Relaxed structures from a DFT study of interstitial H near the interface of SiO2 on the polar faces of Al0.25Ga0.75N

They can include metastable forms and reference structures, such as a clean host or a free molecule. Learned potentials proposed many of the starting structures, and made any amorphous part.

A periodic cell (Al20Ga59H7N75O73Si33, charge +1), relaxed in r2SCAN:
267
Lattice="11.4786 0 0 -0.4415 11.4701 0 0.8757 -0.6175 24.9292" pbc="T T T"
N 2.311 8.839 0.423
N 8.5 7.184 0.476
N 4.653 11.058 0.595
N 9.416 4.153 0.668
N 6.254 4.889 0.728
N 3.308 5.715 0.706
N 0.169 6.443 0.683
N 5.441 7.951 0.653
N 1.892 0.403 0.844
N 1.048 3.388 0.836
N 10.774 9.562 0.836
N 7.805 10.325 0.836
N 10.386 1.123 0.914
N 7.241 1.897 0.863
N 4.15 2.692 0.942
Ga 8.046 5.399 1.25
Ga 10.31 7.71 1.234
Ga 4.097 9.297 1.234
Ga 3.747 0.853 1.32
Ga 11.167 4.694 1.334
Ga 1.926 7.019 1.266
Ga 7.249 8.518 1.321
Al 1.064 10.063 1.297
Ga 6.827 0.088 1.39
Ga 9.034 2.391 1.406
Ga 2.798 3.967 1.427
Al 5.033 6.162 1.374
Al 9.507 10.853 1.446
Al 0.605 1.651 1.451
Ga 5.925 3.168 1.501
N 8.05 5.451 3.232
N 1.987 7.015 3.243
N 10.289 7.722 3.204
N 4.122 9.226 3.211
N 1.119 9.984 3.198
N 6.793 0.088 3.314
N 3.742 0.853 3.278
N 0.643 1.643 3.311
N 8.993 2.405 3.343
N 11.186 4.691 3.274
N 5.023 6.224 3.264
N 7.174 8.486 3.254
N 9.461 10.794 3.31
N 5.926 3.207 3.406
N 2.824 3.998 3.353
Ga 1.963 0.331 3.887
Ga 10.343 1.125 3.939
Ga 1.045 3.435 3.948
Ga 9.409 4.211 3.927
Al 6.337 4.978 3.923
Al 3.277 5.749 3.909
Ga 0.177 6.48 3.878
Ga 8.533 7.22 3.898
Al 5.441 7.988 3.874
Al 2.395 8.759 3.888
Ga 10.797 9.501 3.873
Ga 7.683 10.273 3.935
Ga 4.588 11.024 3.93
Ga 7.23 1.881 3.979
Ga 4.138 2.656 3.951
N 1.954 0.343 5.823
N 6.341 4.978 5.813
N 3.249 5.76 5.805
N 0.203 6.454 5.845
N 8.54 7.249 5.845
N 5.431 8.03 5.777
N 2.422 8.741 5.806
N 10.793 9.514 5.812
N 10.336 1.115 5.866
N 7.208 1.842 5.906
N 4.13 2.652 5.883
N 1.01 3.447 5.874
N 9.458 4.218 5.869
N 7.641 10.311 5.88
N 4.614 11.01 5.885
Al 1.944 6.985 6.426
Al 6.782 0.091 6.494
Ga 3.715 0.844 6.489
Ga 0.633 1.626 6.483
Ga 8.999 2.402 6.466
Ga 5.914 3.192 6.497
Ga 2.796 3.963 6.461
Al 11.2 4.7 6.459
Ga 8.096 5.466 6.523
Ga 5.026 6.249 6.51
Ga 10.321 7.745 6.468
Ga 7.193 8.507 6.507
Al 4.157 9.257 6.461
Ga 1.074 10.034 6.465
Ga 9.451 10.783 6.46
N 11.2 4.672 8.34
N 1.946 6.965 8.322
N 6.777 0.11 8.385
N 3.689 0.889 8.437
N 0.668 1.58 8.421
N 8.995 2.388 8.381
N 5.881 3.231 8.446
N 2.827 3.923 8.393
N 10.296 7.774 8.41
N 4.195 9.235 8.37
N 1.086 10.098 8.425
N 9.458 10.77 8.391
N 8.052 5.447 8.472
N 5.076 6.249 8.5
N 7.151 8.483 8.466
Al 4.132 2.68 8.95
Ga 2.397 8.761 8.929
Ga 10.327 1.106 8.986
Ga 7.225 1.912 9.033
Ga 1.048 3.395 9.046
Ga 9.434 4.169 9.029
Ga 3.289 5.689 9.04
Ga 0.137 6.466 8.953
Ga 7.677 10.285 9.012
Ga 4.577 11.046 9.038
Al 1.975 0.372 9.061
Al 6.336 4.954 9.142
Ga 8.534 7.243 9.113
Ga 10.798 9.54 9.088
Al 5.439 8.011 9.159
N 4.101 2.731 10.784
N 10.317 1.122 10.887
N 9.449 4.106 10.938
N 0.171 6.491 10.876
N 2.378 8.689 10.862
N 7.711 10.293 10.927
N 2.008 0.394 11.009
N 7.269 1.918 10.982
N 1.008 3.313 10.99
N 3.218 5.725 11.023
N 4.547 11.027 11.024
N 6.33 4.935 11.101
N 8.555 7.245 11.051
N 5.359 8.081 11.149
N 10.846 9.581 11.085
Al 1.891 6.956 11.205
Ga 6.81 0.114 11.529
Ga 3.821 1.008 11.525
Ga 11.213 4.675 11.532
Ga 9.451 10.834 11.549
Al 0.567 1.543 11.574
Al 9.036 2.372 11.567
Ga 5.834 3.085 11.585
Ga 1.197 10.055 11.593
Ga 2.764 3.895 11.662
Ga 8.176 5.41 11.67
Ga 7.236 8.54 11.691
Al 3.96 9.339 11.663
Ga 4.989 6.218 11.807
Ga 10.348 7.743 11.753
O 5.074 1.965 13.034
O 2.668 9.758 13.113
O 11.728 0.958 13.192
H 2.815 3.788 13.18
O 6.957 -0.07 13.299
O 9.319 2.131 13.259
O 11.396 5.14 13.272
H 10.555 7.857 13.267
O 8.698 5.257 13.388
O 7.547 8.908 13.459
O 4.989 6.042 13.634
O 9.104 11.033 13.74
Si 10.308 1.081 13.968
Si 7.521 10.403 14.041
Si 10.089 5.236 14.198
Si 5.205 2.264 14.646
O 3.254 7.693 14.616
Si 3.002 9.279 14.681
O 6.379 3.409 14.769
O 4.404 10.029 14.896
Si 4.133 6.36 14.963
O 3.731 2.705 15.148
O 10.152 3.999 15.232
O 2.998 5.225 15.25
O 10.1 6.549 15.186
O 10.627 1.452 15.507
O 5.614 1.007 15.566
O 6.936 10.467 15.563
O 1.151 3.232 15.685
Si 2.687 3.74 15.819
O 1.895 9.557 15.831
Si 5.387 10.904 15.836
O 7.747 5.59 15.9
Si 11.066 2.95 16.018
Si 7.115 4.074 16.064
O 5.032 6.598 16.335
Si 8.944 6.668 16.291
O 8.631 8.267 16.524
O 8.125 3.009 16.744
O 10.915 9.662 16.652
O 5.911 4.276 17.14
Si 0.962 9.393 17.161
O 4.899 10.538 17.33
O 2.969 3.769 17.392
Si 9.464 9.395 17.351
O 10.618 3.061 17.586
O 8.6 10.745 17.637
Si 5.573 5.772 17.659
O 9.456 6.188 17.757
O 1.067 7.928 17.902
Si 9.06 2.97 18.078
O 1.427 10.52 18.258
O 6.899 6.284 18.5
Si 3.118 4.605 18.74
O 4.367 5.643 18.723
Si 5.363 -0.453 18.866
O 8.868 1.594 18.884
Si 8.411 5.78 18.926
O 9.872 8.916 18.855
Si 8.457 0.046 18.959
O 1.805 5.528 18.973
O 4.455 0.881 19.053
O 8.565 4.168 19.071
O 6.879 -0.057 19.177
Si 1.359 7.052 19.258
Si 1.666 -0.375 19.772
O 3.386 3.431 19.812
O 4.44 9.735 19.778
O 2.097 1.168 19.981
Si 3.581 1.848 20.04
O 2.589 7.796 20.015
Si 9.933 9.849 20.188
O 11.175 10.875 20.206
O 8.883 6.493 20.301
O 11.56 6.901 20.265
O 8.634 10.787 20.274
Si 3.244 9.108 20.665
O 2.127 10.251 20.829
Si 10.17 7.137 21.044
O 10.009 8.725 21.332
O 4.388 1.856 21.441
O 5.761 -0.328 22.129
O 3.697 8.634 22.212
H 5.106 8.595 22.541
Si 5.251 1.137 22.565
O 10.116 6.498 22.574
O 6 8.621 23.065
O 5.357 4.135 23.244
O 1.576 7.309 23.202
O 6.477 1.883 23.333
O 11.481 4.276 23.255
O 2.763 4.702 23.324
O 10.206 1.898 23.375
O 8.787 4.087 23.363
O 7.41 6.237 23.355
O 1.549 0.867 23.476
O 4.717 6.575 23.503
O 7.797 10.885 23.526
O 8.596 8.326 23.566
Si 2.692 8.38 23.555
O 2.051 9.874 23.609
O 10.362 10.309 23.604
Ga 6.056 10.473 23.617
O 4.128 0.691 23.72
Ga 7.037 3.666 23.715
Ga 1.194 5.564 23.661
Si 8.963 6.747 23.675
Si 10.22 3.448 23.779
Si 4.214 5.042 23.841
Si 6.178 7.175 23.848
Ga 11.288 0.571 23.867
Si 2.729 -0.047 24.017
Si 8.891 9.84 23.999
H 1.953 2.761 24.739
H 11.591 9.043 24.746
H 8.091 1.253 24.767
H 5.101 2.114 24.858

A periodic cell (Al20Ga59H7N75O73Si33, charge -1), relaxed in r2SCAN:
267
Lattice="11.4786 0 0 -0.4415 11.4701 0 0.8757 -0.6175 24.9292" pbc="T T T"
N 8.516 7.145 0.461
N 2.318 8.795 0.456
N 4.635 11.022 0.591
N 9.415 4.123 0.689
N 3.308 5.682 0.731
N 0.173 6.408 0.708
N 5.44 7.891 0.692
N 6.254 4.862 0.753
N 10.778 9.524 0.842
N 7.802 10.266 0.818
N 1.894 0.379 0.877
N 10.393 1.105 0.926
N 7.24 1.874 0.877
N 1.049 3.362 0.854
N 4.148 2.667 0.964
Ga 8.046 5.383 1.238
Ga 10.304 7.678 1.219
Ga 4.112 9.262 1.215
Ga 6.82 0.039 1.318
Ga 3.762 0.814 1.304
Ga 11.166 4.666 1.337
Ga 1.931 6.997 1.267
Ga 7.243 8.474 1.292
Al 1.07 10.029 1.277
Ga 9.031 2.357 1.4
Ga 2.799 3.943 1.433
Al 5.034 6.141 1.38
Al 9.498 10.819 1.4
Al 0.608 1.622 1.455
Ga 5.927 3.138 1.506
N 8.047 5.43 3.238
N 10.286 7.698 3.208
N 4.12 9.201 3.224
N 1.116 9.96 3.2
N 6.791 0.063 3.288
N 3.741 0.832 3.287
N 0.641 1.623 3.322
N 8.988 2.383 3.35
N 11.182 4.668 3.287
N 5.018 6.196 3.283
N 1.985 6.991 3.26
N 7.173 8.458 3.252
N 9.457 10.772 3.29
N 5.923 3.184 3.419
N 2.82 3.976 3.368
Ga 1.964 0.306 3.873
Ga 10.337 1.098 3.918
Ga 4.134 2.631 3.946
Ga 1.041 3.413 3.947
Ga 9.402 4.189 3.918
Al 6.333 4.957 3.918
Al 3.274 5.729 3.909
Ga 0.174 6.462 3.87
Ga 8.528 7.202 3.888
Al 5.439 7.968 3.863
Al 2.395 8.74 3.88
Ga 10.793 9.482 3.851
Ga 7.676 10.251 3.901
Ga 4.591 10.999 3.909
Ga 7.223 1.846 3.959
N 1.948 0.328 5.823
N 6.335 4.963 5.817
N 3.243 5.747 5.814
N 0.196 6.442 5.85
N 8.533 7.235 5.847
N 5.425 8.015 5.78
N 2.415 8.729 5.809
N 10.786 9.503 5.805
N 10.33 1.1 5.859
N 7.201 1.825 5.901
N 4.124 2.638 5.889
N 1.003 3.433 5.88
N 9.45 4.204 5.87
N 7.634 10.297 5.868
N 4.61 10.996 5.883
Ga 8.992 2.386 6.449
Al 11.191 4.688 6.449
Al 1.938 6.977 6.419
Ga 9.442 10.769 6.443
Al 6.775 0.075 6.481
Ga 3.709 0.828 6.477
Ga 0.626 1.61 6.471
Ga 5.909 3.177 6.486
Ga 2.789 3.95 6.455
Ga 8.089 5.454 6.517
Ga 5.021 6.237 6.504
Ga 10.313 7.737 6.455
Ga 7.186 8.496 6.495
Al 4.15 9.245 6.452
Ga 1.067 10.021 6.455
N 11.191 4.668 8.334
N 1.94 6.965 8.32
N 6.767 0.103 8.381
N 3.679 0.883 8.434
N 0.658 1.574 8.418
N 8.985 2.383 8.371
N 5.873 3.228 8.444
N 2.815 3.92 8.391
N 10.283 7.775 8.405
N 4.184 9.228 8.37
N 1.077 10.093 8.424
N 9.448 10.765 8.382
N 8.04 5.442 8.473
N 5.067 6.245 8.504
N 7.141 8.477 8.465
Al 4.121 2.675 8.938
Ga 0.128 6.468 8.931
Ga 2.386 8.76 8.934
Ga 10.315 1.1 8.974
Ga 7.215 1.908 9.02
Ga 1.036 3.39 9.037
Ga 9.424 4.165 9.015
Ga 3.277 5.687 9.036
Ga 7.669 10.279 9.001
Ga 4.564 11.041 9.032
Al 1.966 0.367 9.06
Al 6.325 4.952 9.143
Ga 8.524 7.238 9.109
Ga 10.789 9.542 9.083
Al 5.428 8.008 9.157
N 4.086 2.737 10.771
N 0.158 6.504 10.847
N 10.299 1.125 10.878
N 9.439 4.11 10.925
N 2.364 8.695 10.876
N 7.7 10.293 10.918
N 1.996 0.399 11.007
N 7.258 1.922 10.971
N 0.99 3.316 10.986
N 3.203 5.731 11.021
N 4.529 11.026 11.022
N 6.315 4.942 11.115
N 8.543 7.244 11.055
N 10.835 9.596 11.079
Al 1.874 6.961 11.205
N 5.345 8.086 11.154
Ga 6.797 0.115 11.513
Ga 3.809 1.015 11.531
Ga 11.201 4.69 11.515
Al 0.549 1.542 11.565
Al 9.024 2.378 11.558
Ga 5.819 3.085 11.575
Ga 1.183 10.066 11.63
Ga 9.435 10.84 11.553
Ga 2.75 3.899 11.65
Ga 8.17 5.408 11.677
Ga 10.344 7.754 11.737
Ga 7.224 8.546 11.691
Al 3.942 9.344 11.668
Ga 4.966 6.226 11.826
O 5.045 1.94 13.002
O 2.567 9.797 13.14
O 11.7 0.943 13.177
O 9.312 2.15 13.25
H 2.8 3.808 13.168
O 11.41 5.242 13.227
H 10.558 7.894 13.246
O 6.936 -0.062 13.278
O 8.723 5.191 13.383
O 7.531 8.919 13.456
O 4.922 6.106 13.659
O 9.067 11.052 13.753
Si 10.287 1.094 13.969
Si 7.477 10.411 14.053
Si 10.121 5.297 14.189
Si 5.179 2.308 14.604
O 6.283 3.532 14.618
O 3.181 7.751 14.608
Si 2.898 9.335 14.734
O 4.27 10.147 14.932
Si 4.052 6.421 14.986
O 3.689 2.725 15.071
O 10.053 6.646 15.113
O 10.306 4.09 15.224
O 2.949 5.248 15.267
O 5.635 1.086 15.548
O 10.628 1.494 15.488
O 6.826 10.452 15.537
O 7.633 5.837 15.725
O 1.179 3.209 15.834
Si 2.707 3.748 15.852
Si 7.054 4.298 15.854
O 1.823 9.555 15.92
Si 5.317 10.969 15.866
Si 11.067 2.968 16.058
Si 8.888 6.81 16.215
O 8.161 3.308 16.441
O 4.915 6.711 16.367
O 8.596 8.38 16.521
O 10.883 9.612 16.821
O 5.906 4.42 16.992
Si 0.926 9.351 17.298
O 3.159 3.734 17.377
O 4.867 10.631 17.365
O 8.576 10.894 17.412
Si 9.379 9.488 17.459
O 10.483 3.035 17.58
Si 5.571 5.869 17.635
O 9.411 6.23 17.639
Si 8.87 3.093 17.889
O 1.063 7.851 17.953
O 6.899 6.424 18.416
O 1.387 10.447 18.409
O 8.256 1.74 18.453
Si 8.466 0.178 18.767
Si 3.242 4.544 18.752
O 4.47 5.607 18.777
O 8.441 4.258 18.941
O 1.93 5.464 18.9
Si 8.396 5.88 18.857
O 9.524 9.112 19.018
Si 5.016 10.902 18.963
O 7.024 -0.408 19.229
O 4.637 0.813 19.257
Si 1.384 6.941 19.285
O 3.489 3.359 19.805
O 4.464 9.581 19.761
Si 1.663 -0.43 19.94
O 9.527 0.006 19.91
O 2.165 1.122 20.005
Si 3.647 1.779 20.124
O 2.533 7.75 20.093
O 8.911 6.525 20.236
O 11.582 6.53 20.195
Si 9.782 10.007 20.465
O 11.259 10.817 20.533
Si 3.282 9.034 20.736
O 2.274 10.273 20.911
Si 10.268 7.06 20.989
O 10.467 8.601 21.205
H 8.722 9.972 21.514
O 4.339 1.885 21.583
O 5.815 -0.29 22.078
O 3.685 8.585 22.264
O 10.108 6.359 22.51
Si 5.276 1.117 22.617
O 6.194 8.6 23.177
O 5.365 4.13 23.252
O 11.513 4.214 23.299
O 1.568 7.272 23.261
O 6.474 1.886 23.404
O 10.214 1.868 23.395
O 8.796 4.047 23.387
O 2.773 4.669 23.352
O 7.428 6.217 23.397
O 1.595 0.852 23.507
O 4.716 6.559 23.547
O 8.797 8.296 23.5
Ga 6.035 10.337 23.52
O 8.207 -0.568 23.644
Si 8.996 6.71 23.624
Si 2.719 8.334 23.554
Ga 7.04 3.671 23.732
Ga 1.201 5.533 23.671
O 2.031 9.816 23.695
O 10.382 10.312 23.668
O 4.18 0.581 23.772
Si 10.227 3.415 23.798
Si 6.182 7.193 23.842
Ga 11.322 0.558 23.852
Si 4.225 5.034 23.855
Si 8.889 9.82 23.948
Si 2.749 -0.101 24.042
H 11.601 8.996 24.749
H 8.077 1.232 24.78
H 1.955 2.735 24.757
H 5.119 2.098 24.88

A periodic cell (Al20Ga59H7N75O73Si33, charge -1), relaxed in r2SCAN:
267
Lattice="11.4786 0 0 -0.4415 11.4701 0 0.8757 -0.6175 24.9292" pbc="T T T"
N 8.389 7.119 0.458
N 2.222 8.882 0.476
N 4.523 11.068 0.589
N 9.284 4.135 0.718
N 3.16 5.731 0.734
N 0.031 6.476 0.664
N 0.927 3.401 0.833
N 6.129 4.887 0.801
N 5.264 7.951 0.774
N 10.668 9.557 0.823
N 7.684 10.263 0.811
N 1.778 0.433 0.855
N 10.262 1.121 0.918
N 7.123 1.879 0.862
N 4.029 2.713 0.975
Ga 1.785 7.057 1.231
Ga 10.141 7.703 1.185
Ga 7.138 8.441 1.241
Ga 6.716 0.05 1.314
Ga 3.644 0.862 1.29
Ga 11.051 4.721 1.284
Ga 7.929 5.417 1.26
Ga 3.985 9.325 1.266
Al 0.952 10.08 1.263
Al 0.482 1.664 1.43
Ga 8.905 2.375 1.402
Ga 2.671 3.987 1.421
Al 4.894 6.171 1.396
Al 9.379 10.831 1.386
Ga 5.818 3.153 1.491
N 1.869 7.021 3.245
N 10.172 7.722 3.196
N 7.063 8.467 3.233
N 1.004 9.992 3.191
N 6.684 0.079 3.28
N 3.632 0.858 3.278
N 0.529 1.649 3.303
N 8.877 2.398 3.348
N 11.075 4.696 3.257
N 7.935 5.439 3.258
N 4.901 6.21 3.296
N 4.007 9.237 3.257
N 9.345 10.788 3.275
N 5.816 3.195 3.414
N 2.708 4 3.361
Ga 0.064 6.486 3.838
Al 5.334 7.984 3.847
Ga 10.681 9.496 3.821
Ga 1.854 0.334 3.851
Ga 10.226 1.113 3.889
Ga 7.115 1.862 3.948
Ga 4.026 2.658 3.927
Ga 0.93 3.444 3.919
Ga 9.302 4.209 3.897
Al 6.222 4.967 3.912
Al 3.156 5.753 3.896
Ga 8.416 7.218 3.866
Al 2.28 8.762 3.868
Ga 7.564 10.251 3.869
Ga 4.484 11.028 3.903
N 1.855 0.339 5.812
N 10.23 1.109 5.83
N 6.237 4.965 5.815
N 3.146 5.753 5.806
N 0.103 6.448 5.83
N 8.433 7.237 5.829
N 5.329 8.018 5.77
N 2.315 8.734 5.802
N 10.683 9.509 5.783
N 7.53 10.301 5.84
N 7.104 1.833 5.892
N 4.03 2.65 5.879
N 0.913 3.448 5.861
N 9.362 4.212 5.854
N 4.513 11.008 5.879
Ga 0.523 1.628 6.421
Ga 8.897 2.398 6.42
Ga 2.701 3.959 6.442
Al 11.1 4.697 6.427
Al 1.842 6.977 6.401
Ga 10.214 7.731 6.41
Al 4.058 9.248 6.423
Ga 0.965 10.021 6.41
Ga 9.335 10.779 6.392
Al 6.684 0.081 6.455
Ga 3.623 0.843 6.452
Ga 5.815 3.182 6.477
Ga 7.996 5.456 6.492
Ga 4.926 6.24 6.489
Ga 7.093 8.5 6.466
N 8.904 2.386 8.343
N 11.115 4.666 8.318
N 1.866 6.952 8.31
N 4.105 9.214 8.347
N 9.343 10.774 8.331
N 6.684 0.1 8.355
N 3.605 0.882 8.428
N 0.564 1.586 8.368
N 5.797 3.221 8.444
N 2.752 3.916 8.392
N 10.193 7.749 8.359
N 7.064 8.472 8.437
N 0.978 10.074 8.392
N 7.964 5.431 8.453
N 4.991 6.231 8.496
Al 1.863 0.367 8.935
Ga 10.226 1.101 8.925
Al 4.058 2.677 8.944
Ga 11.53 6.465 8.908
Ga 2.312 8.744 8.89
Ga 7.145 1.899 9.003
Ga 0.968 3.394 9.001
Ga 9.348 4.16 8.996
Ga 3.209 5.684 9.044
Ga 10.653 9.52 8.976
Ga 7.576 10.275 8.97
Ga 4.501 11.014 8.993
Al 6.26 4.944 9.135
Ga 8.439 7.223 9.075
Al 5.361 7.992 9.13
N 10.239 1.114 10.831
N 4.046 2.691 10.808
N 11.571 6.497 10.823
N 1.882 0.365 10.877
N 7.223 1.899 10.944
N 0.958 3.305 10.948
N 9.391 4.095 10.914
N 2.283 8.7 10.854
N 7.611 10.289 10.886
N 8.474 7.225 11.02
N 10.678 9.556 10.966
N 4.469 10.983 11.002
N 6.282 4.926 11.106
N 3.152 5.725 11.055
N 5.308 8.055 11.101
Al 1.804 6.952 11.222
Ga 3.682 0.92 11.294
Ga 0.995 10.033 11.273
Ga 6.723 0.118 11.52
Al 0.487 1.544 11.479
Al 8.979 2.359 11.539
Ga 11.161 4.674 11.475
Ga 9.343 10.84 11.495
Ga 5.809 3.077 11.598
Ga 2.7 3.876 11.68
Ga 8.14 5.4 11.683
Ga 10.255 7.728 11.701
Ga 7.168 8.533 11.655
Al 3.922 9.267 11.695
Ga 4.953 6.221 11.822
O 11.733 0.942 13.091
O 5.335 2.132 13.119
O 9.335 2.142 13.23
H 2.775 3.736 13.197
O 11.515 5.175 13.185
H 10.519 7.892 13.199
O 3.047 9.326 13.238
O 6.943 -0.107 13.277
O 8.836 5.3 13.359
O 7.569 8.902 13.411
O 5.093 6.218 13.654
O 9.112 11.048 13.674
Si 10.345 1.089 13.912
Si 7.538 10.392 14.007
Si 10.237 5.262 14.158
Si 5.467 2.377 14.71
O 6.6 3.546 14.893
Si 3.256 9.264 14.857
Si 4.444 6.365 15.131
O 10.286 6.573 15.141
O 4.396 10.366 15.082
O 3.97 2.744 15.205
O 10.383 4.009 15.171
O 3.237 5.266 15.264
O 3.732 7.8 15.274
O 10.792 1.47 15.417
O 7.04 10.46 15.548
O 1.396 3.245 15.636
O 5.963 1.164 15.653
Si 2.918 3.784 15.84
O 1.944 9.558 15.779
Si 11.305 2.947 15.939
Si 5.562 11.052 15.946
O 8.053 5.508 15.998
Si 7.427 4.004 16.205
Si 9.203 6.639 16.326
O 5.465 6.331 16.426
O 8.79 8.207 16.569
O 8.469 2.889 16.749
O 11.009 9.679 16.7
Si 1.085 9.455 17.158
O 3.212 3.843 17.407
O 6.346 4.122 17.413
Si 9.578 9.358 17.416
O 10.951 3.016 17.524
O 5.203 10.701 17.47
O 9.833 6.154 17.732
O 8.654 10.667 17.709
Si 5.975 5.64 17.834
O 1.247 8.04 17.969
Si 9.42 2.879 18.079
O 1.558 10.648 18.174
O 7.315 6.202 18.635
Si 3.367 4.672 18.766
O 4.716 5.58 18.838
O 9.294 1.513 18.911
O 2.112 5.674 18.904
O 9.996 8.854 18.899
Si 5.598 -0.289 19.011
Si 8.872 5.713 18.965
Si 8.667 0.038 19.056
O 4.621 1.003 19.145
O 8.966 4.093 19.053
O 7.099 0.191 19.323
Si 1.699 7.184 19.295
Si 1.804 -0.331 19.72
O 3.456 3.496 19.848
O 2.188 1.224 19.945
O 2.999 7.912 19.917
O 4.711 9.893 19.899
Si 3.659 1.92 20.099
Si 10.113 9.775 20.237
O 11.321 10.843 20.151
O 9.535 6.339 20.272
O 8.8 10.706 20.344
O 0.554 7.028 20.432
Si 3.489 9.219 20.732
O 2.293 10.306 20.736
Si 10.615 7.102 21.213
O 10.267 8.679 21.387
O 4.365 1.957 21.537
H 8.483 6.349 22.028
O 5.749 -0.178 22.18
O 3.73 8.776 22.276
Si 5.23 1.251 22.678
O 10.622 6.5 22.765
O 1.628 7.365 23.21
O 6.135 8.583 23.218
O 5.152 4.2 23.265
O 2.554 4.782 23.35
O 9.98 1.894 23.431
O 6.42 2.069 23.423
O 11.49 4.092 23.378
O 8.768 4.285 23.43
Si 8.859 6.522 23.415
O 1.411 0.865 23.492
O 8.714 8.181 23.546
Si 2.738 8.426 23.546
Ga 5.951 10.33 23.543
O 7.708 10.807 23.532
Ga 0.934 5.684 23.584
O 4.49 6.667 23.592
O 2.013 9.906 23.636
O 10.254 10.306 23.623
O 7.126 6.09 23.68
O 4.029 0.762 23.754
Si 10.122 3.442 23.84
Ga 6.893 3.947 23.761
Ga 11.13 0.575 23.862
Si 4.006 5.114 23.85
Si 5.993 7.209 23.941
Si 2.634 -0.01 24.019
Si 8.791 9.718 23.95
H 1.825 2.803 24.736
H 11.499 9.021 24.728
H 7.96 1.28 24.764
H 5.002 2.176 24.894
